{"compound": "Ge-I", "system": "Hg on a lattice site (Hg_{Ge}), at the measured lattice, charge -1, spin 1/2, about Cs symmetry, nucleus: Ge with 4 Ge at 2.44 to 2.45 Å, 3.94 Å from the atom with the most spin", "method": "DD-PBE0 on HSE06 geometries", "remark": "probably depends on the cell's size; sensitive to the k-mesh", "N↑ − N↓ in the atom's Voronoi cell [electrons]": 0.021}
{"compound": "polar Pca2₁ phase of Hf0.5Zr0.5O2 with 12.5 cat.% Ce", "system": "(001) film at -2% biaxial strain, one quasi-random Hf14Zr14Ce4O64 cell, uniform polarization reversal with the polar and spacer layers swapping roles", "method": "r²SCAN+rVV10", "average displacement of the anions with respect to the cations [Å]": 0.556, "path-averaged Z* per anion [e]": -2.02}
{"compound": "Ru", "space_group": "P6_3/mmc", "system": "(0001) cleavage through a layer of substitutional Mo on Ru sites, 3.95 Mo per nm² or 1 per 4 primitive cells of the plane, neutral cell, cut between atomic planes 2.13 Å apart, with Mo in the crystal before cleaving", "method": "r2SCAN", "partial charge on molybdenum from Bader analysis [e]": 0.84, "shortest molybdenum-ruthenium distance [Å]": 2.664, "elongation along the sheet normal [Å]": -0.01}
{"compound": "monoclinic HfO2", "system": "O-site S next to Hf-site Ba (S_{O}–Ba_{Hf}), charge +4, at a 3-fold site of O, C1 symmetry, local vibrational mode: the 3rd highest of 3, mainly a stretch of O-S", "method": "r2SCAN", "remark": "its lab check passed, but had no case like this; may lie within the host's longitudinal optical band", "harmonic isotope shift for ³²S → ³⁴S at the S atom of the defect [cm⁻¹]": -7.5}
{"compound": "hexagonal GaN", "system": "N-site vacancy next to Ga-site Be (V_{N}–Be_{Ga}), net spin 1 μB at charge +1 and 0 μB at charge 0", "method": "HISS + one-dimensional multiphonon theory with HSE06 coupling", "remark": "one charge is never the lowest (negative U); other routes probably dominate; such values missed their lab check badly, and real capture can be far faster", "electron capture cross section by direct multiphonon emission at 300 K for the defect in charge state +1 [cm²]": 4.7e-20}
{"compound": "Rh", "space_group": "Fm-3m", "system": "substrate-free layer, 3.08 nm thick, parallel to the (111) plane, 14 atomic layers, with 8 O atoms/nm² adsorbed in an ordered layer on the top face, 300 K, current along [1-21]", "method": "r2SCAN", "remark": "not checked against measurements", "ballistic conductance per width G/W at -0.2 eV relative to the Fermi level [G₀/nm]": 65.1, "ballistic conductance per width G/W at -0.1 eV relative to the Fermi level [G₀/nm]": 64.6, "ballistic conductance per width G/W at +0.1 eV relative to the Fermi level [G₀/nm]": 61.6, "ballistic conductance per width G/W at +0.2 eV relative to the Fermi level [G₀/nm]": 62.2}
{"compound": "densified amorphous SiO2", "system": "one NO molecule, at one cell's bottleneck, in a ring of 10 Si and 10 O atoms, centred 2.04 Å from the nearest atom of the undisturbed glass, closest contact N to O 2.23 Å, at the transition state", "method": "r²SCAN+rVV10", "remark": "the glass is a bond-switching model; the search can miss sites where the gas takes an electron or reacts", "largest harmonic wavenumber of the guest species with the host immobilized [cm⁻¹]": 1920, "harmonic vibrational frequency of the guest's 2nd highest mode with the glass atoms frozen [cm⁻¹]": 340, "3rd highest harmonic vibrational wavenumber of the guest in the rigid glass [cm⁻¹]": 330, "rigid-host harmonic frequency ω of guest mode 4 (in descending order of frequency) [cm⁻¹]": 210, "rigid-host harmonic frequency ω of guest mode 5 (in descending order of frequency) [cm⁻¹]": 130}
{"compound": "hydroxylated alpha-Al2O3 (0001) surface with 15.3 bridging OH groups per square nanometre", "system": "reaction O-H* + Si(OEt)4 → O-Si(OEt)3* + EtOH (first ligand exchange), 1.37 nm² cell", "method": "transition-state theory on r²SCAN+rVV10", "remark": "this method missed its lab check on barriers; a lower path may exist", "log10 k_ads→TS (k in s⁻¹) at 100 °C": 1.1, "log10 k_ads→TS (k in s⁻¹) at 200 °C": 3.6, "log10 k_ads→TS (k in s⁻¹) at 300 °C": 5.2, "log10 k_ads→TS (k in s⁻¹) at 400 °C": 6.3}